DFT results

Compound	Case	Method	Remark	Result
the aqueous cleavage of the Al-O bond of [Al(OH)3-OSi(OH)3]⁻ (a cluster model of a silicate of Al) by water	3 further explicit waters, in pure water, hydrolysis	r²SCAN-D4/SMD//B3LYP-D4	this method missed its lab check; includes the metal's uptake of water; the metal may hold too few waters; forms with a further bridge, which can be much lower, were left out	Gibbs energy of the activated complex for aluminum–oxygen bond rupture minus that of the isolated reactants at 25 °C 46.5 kJ mol⁻¹
the aqueous cleavage of the W-O bond of WO2(OH)-OWO2OH (a cluster model of WO3) by acid hydrolysis with H3O⁺	2 further explicit waters, etchant at 1 mol/L, hydrolysis	LC-ωPBE-D3(BJ)/SMD//B3LYP-D4	this method missed its lab check; in ωB97M-V/SMD it lies below a neighboring minimum, so is no barrier from that side; includes the metal's uptake of water; the metal may hold too few waters; forms with a further bridge, which can be much lower, were left out	Gibbs energy of the activated complex for tungsten–oxygen bond rupture minus that of the isolated reactants at 25 °C 19.6 kJ mol⁻¹
the aqueous oxidation of the Si-Si bond of SiH3-SiH3 (a cluster model of silicon) by H2O2 with H3O⁺	3 further explicit waters, etchant at 1 mol/L, its parts already together, one-step oxidation	LC-ωPBE-D3(BJ)/SMD//B3LYP-D4	this method missed its lab check	Gibbs energy of the transition state relative to the separated reactants (2 Si-O bonds form, Si-Si breaks, O-O breaks and 2 H transfers, 25 °C) 149.0 kJ mol⁻¹
oxidation of the Si-Si bond in the silicon cluster model Si(SiH3)(OH)2-SiH3 by H2O2 in aqueous solution	no further explicit waters, etchant at 1 mol/L, one-step oxidation	ωB97M-V/SMD//B3LYP-D4	this method missed its lab check; probably too high, as this functional overestimates saddles with a long O-O bond	Gibbs energy barrier ΔG‡ from separated reactants, Si-Si and O-O rupture with 2 Si-O bonds formed and H transfer, 25 °C 135.0 kJ mol⁻¹